Computed values

Calculations on the platinum zinc antimonide Pt6ZnSb in P4/mmm, #123 ((001) in-plane biaxial strain of -2.4%) with PET-OMat-S (machine-learned potential) yield an energy relative to the unstrained cell of 13.24 meV/atom and a mean in-plane stress, positive in tension of -5.942 GPa.
With HSE06+D3(BJ), we obtain for C8H18P2O4 in C2/m a calculated band gap of 5.48 eV.
Calculations on W2V2STe7 in P3m1, #156 with PBEsol+DMFT yield a largest lasting moment of a d shell in the paramagnet of 0.797 μB, a largest instantaneous moment of a d shell of 2.023 μB and a mass enhancement of the quasiparticles of 1.750.
Calculations on Ag2HgBr2I2 in P1, #1 with HSE yield a lattice constant a of 6.227 Å, a lattice constant b of 6.378 Å, a lattice constant c of 7.741 Å, a density of 5.364 g/cm³ and a mean distance to the nearest neighbour of 2.731 Å.
Calculations on the nickel zinc antimonide Ni9ZnSb2 in P4/mmm, #123 with r²SCAN yield a volume of 12.0 Å³ per atom.
Calculations on the Sc-Ni-Zn compound ScNi2Zn in P4/mmm, #123 (at the lattice parameters of TiNi2Zn) with PET-OMat-S (machine-learned potential) yield a shear modulus (Hill average) of 52.36 GPa, a Young's modulus (Hill average) of 142.8 GPa, an elastic constant C11 of 196.7 GPa, an elastic constant C12 of 169.3 GPa, an elastic constant C13 of 152.2 GPa and an elastic constant C33 of 232.8 GPa.
Calculations on the Sr-Ir-Cd compound Sr2IrCd2 in C2/m, #12 with HSE yield a volume of 29.0 Å³ per atom.
With HSE06+D3(BJ), we obtain for C6H3F3 in C2/c, #15 (at a pressure of 1.5 GPa) a calculated band gap of 5.50 eV.
Calculations on Te2SeSO8 in Cm with evGW0@r²SCAN yield a calculated smallest direct gap of 4.944 eV.
With PET-MAD-S 1.6 (machine-learned potential), we obtain for the vanadium molybdenum phosphide VMoP2 in P6_3/mmc, #194 a volume of 13.8 Å³ per atom.
Calculations on C6H4BrNO in P2_1/c, #14 (at a pressure of 6 GPa) with HSE06+D3 yield a calculated smallest direct gap of 3.790 eV and a hole mass (harmonic mean over directions) of 2.685 m_e.
With OFR2, we obtain for the Mn-Co compound Mn3Co5 in Pmm2, #25 (remark: doubtful) a density of states within about 0.2 eV of the Fermi level of 1.093 states/eV per atom, a spin polarisation near the Fermi level of 8.97 % and a largest spin moment on one atom of 1.278 μB.
With r²SCAN, we obtain for Cd5ZnSe5Te in P3, #143 a calculated smallest direct gap of 1.046 eV.
Calculations on IrCoAl2 in P4/mmm (+3% biaxial strain in the (001) plane, other dimensions held) with r²SCAN yield a calculated band gap of 0.00 eV.
Calculations on In2Te in Fmm2 with GGA-PBEsol yield a density of states within about 0.2 eV of the Fermi level of 0.374 states/eV per atom and a mean Fermi velocity of 7.703 10⁵ m/s.
With PET-OMat-S (machine-learned potential), we obtain for the hafnium cobalt silicide HfCoSi in Pnma, #62 (ε_biax = +2.4% in the (001) plane, all other strains zero) an energy relative to the unstrained cell of 19.55 meV/atom and a mean in-plane stress, positive in tension of 8.447 GPa.